Computed values

| Compound | Symmetry | Functional | Result |
|---|---|---|---|
| CaIrN | P42/mmc | SCAN+rVV10 | calculated E_gap 0.0 eV |
| ZrAgKF6 | P312 | BLYP | cell volume per atom 20 Å³ per atom |
| AuNiTa2 | P4mm | PBEsol | lowest q = 0 optical phonon frequency ν_opt (minus sign if imaginary) 109.1 cm⁻¹ |
| hexagonal WC | P-6m2 | rev-vdW-DF2 | near-Fermi-level density of states (DOS, window half-width ≈ 0.2 eV) 0.142 states/eV per atom |